First-principles data

Within r²SCAN+rVV10, Ba2CoZnN (P4/mmm) is found to have an average volume per atom of 23.2 Å3/atom.